Computed values

At the r2SCAN meta-GGA level, V_O + 2 N (replacing 2 O beside the vacancy) near the a-InGaZnO4/a-SiO2 interface (model no. 2) (at a depth of 6.6 Å in amorphous InGaZnO4 from interface 1) (remark: one site in one model; a metastable level in HSE06; the glass itself may hold the carrier; the same calculation in HSE06 missed its lab check) shows a (+1/0) charge transition level above the a-InGaZnO4 VBM of 0.40 eV.
At the HSE06 hybrid DFT level, Fe on Ga's site with added H near the interface of amorphous Al2O3 on amorphous InGaZnO4 (2.3 Å into the amorphous InGaZnO4 from interface 1) (remark: one site in one model; one charge is only metastable; the glass itself may hold the carrier; this method missed its lab check) shows a (+1/0) charge transition level above the a-InGaZnO4 VBM of 3.02 eV.
According to HSE06 hybrid DFT, a complex of an O vacancy and 2 substitutional Y (replacing 2 neighboring Hf) close to the amorphous HfO2/amorphous InGaZnO4 interface (at a depth of 0.0 Å in amorphous HfO2 from interface 1) (remark: one site in one model; one charge is only metastable; a nearby site is lower; a lower state of another sort isn't counted; includes a wider rearrangement of the stack; this method missed its lab check) has a (0/-1) charge transition level above the a-InGaZnO4 VBM of 4.64 eV and a (0/-2) charge transition level above the a-InGaZnO4 VBM of 3.59 eV.